Calculated properties

Formula  Symmetry  Case  Theory  Magnetic moment of Si at the transition state [μ_B]  Transition-state relaxation volume [Å^3]  Minimum Si-Zr distance at the transition state [Å]
Zr  P6_3/mmc, no. 194  Si hopping between interstitial positions  r2SCAN  0.0  14.4  2.55